We ran ωB97M-V/C-PCM//B3LYP-D4 on the aqueous oxidation of the Si-B bond of SiH2(OH)-BH3⁻ (a cluster model of boron-doped silicon) by ClO⁻ (one-step oxidation pathway at c_etchant = 1 M, model with 3 additional explicit H₂O) (remark: this method missed its lab check; the change with temperature is unreliable; continuum solvation is poor at so high a charge; only the oxidant's O transfer was searched, and its Cl transfer may be much faster) and found that its log10 k (Eyring, per bond, k in s⁻¹, 80 °C, 1 M etchant) is -1.2.